DFT results

According to PET-OMAD-S (machine-learned potential), ordered Cu2Sb0.5As0.5 in P4mm, #99 has a G_Hill of 30.80 GPa, a Young's modulus (Voigt–Reuss–Hill average) of 84.39 GPa, a stiffness matrix element C11 of 151.0 GPa, a stiffness matrix element C12 of 72.68 GPa, a stiffness matrix element C13 of 87.87 GPa and a stiffness matrix element C33 of 185.0 GPa.

At the LDA level, an ultrathin sheet of VMoSe4 shows a work function of 5.66 eV.

At the SCAN level, VTi6SiC4 in P-6m2, #187 (+3% biaxial strain in the (10-10) plane, other dimensions held) shows a net magnetic moment μ of 0.12 μB/atom.

At the PBE level, CsSe2O6 in Fd-3m shows an isotropic Poisson ratio (VRH) of 0.201, a polycrystalline longitudinal sound velocity of 6.461 km s⁻¹, a transverse sound velocity vt of the polycrystalline aggregate of 3.952 km s⁻¹ and a Debye temperature (elastic) of 543.1 K.

According to LDA, ZrSiC2 in P63mc (-0.75% biaxial strain in the (0001) plane) has a hole effective mass (harmonic mean over directions) of 0.694 m_0.

At the r2SCAN+D3(BJ) level, chalcopyrite SnMgAs2 in I-42d, #122 shows an incompressibility of 56 GPa.

At the PBEsol level, TiSiC2 in P3m1, #156 (+0.75% biaxial strain in the (0001) plane) shows a lattice strain Δd/d0 of the (0001) planes of -1.089 %.

According to PBEsol, Pt2EuKAs2 in P-3m1, #164 has a largest local magnetic moment (spin contribution) of 6.399 μ_B.